Simulation summary

Crystal, Symmetry, System, Method, Result, observed
ordered CdSe0.4Te0.6, R3m, "selenium-site phosphorus (site 2 of 2), 16.7% P doping", PBE+D3(BJ), calculated maximum gap around the Fermi energy 0.460 eV; calculated highest occupied to lowest unoccupied eigenvalue gap 0.000 eV, undoped CdSe0.4Te0.6 (alloy): band gap = 1.32 eV (minimum of gap versus composition)
Sn4GeC3, P-43m, -, PET-OMAD-S (machine-learned potential), atomic volume 19 Å³ per atom, -
NbGe2, P3_212, "neutral niobium-on-germanium antisite defect, 27-site supercell", GGA-PBEsol, electronic density of states near the Fermi level (within about 0.4 eV) 0.390 states/eV per atom, -
Ge2Sb2Te5(100), P-1, t_film = 10.2 Å, GGA-PBE, calculated direct band gap 0.444 eV, "bulk Ge2Sb2Te5 (hexagonal, P-3m1): optical gap = 0.5 eV"